DFT results

DFT (r2SCAN) gives BeGa2S4 [I-42m] a closest Be–S contact distance of 2.12 Å and a closest Ga–S contact distance of 2.29 Å.
r2SCAN+rVV10 gives AlAg2TlSe4 [I-4, tetragonal] a closest Al–Se contact distance of 2.39 Å, a closest Ag–Se contact distance of 2.62 Å and a closest Tl–Se contact distance of 2.68 Å.
DFT (r2SCAN) gives Ga3Au2Y3 [Cmcm, orthorhombic] a closest Au–Ga contact distance of 2.59 Å and a closest Y–Ga contact distance of 3.04 Å.
r2SCAN+rVV10 gives IrTe2 (iridium ditelluride) [C2, monoclinic] a closest Ir–Te contact distance of 2.60 Å.
DFT (r2SCAN) gives VPtB [Cmcm] a first-neighbor distance r(B–B) of 1.72 Å, a closest V–B contact distance of 2.24 Å and a closest Pt–B contact distance of 2.28 Å.
DFT (r2SCAN) gives InPtIrZr [I-4m2, tetragonal] a closest Ir–In contact distance of 2.87 Å, a closest Zr–Ir contact distance of 2.87 Å and a closest Zr–Pt contact distance of 2.87 Å.
r2SCAN+U predicts that TiUKO5 [C2/c, monoclinic] has a closest Ti–O contact distance of 1.82 Å, a closest U–O contact distance of 2.10 Å and a closest K–O contact distance of 2.61 Å.
DFT (r2SCAN) predicts that VFe2S4 [Cm, monoclinic] has a closest Fe–S contact distance of 2.31 Å and a closest V–S contact distance of 2.34 Å.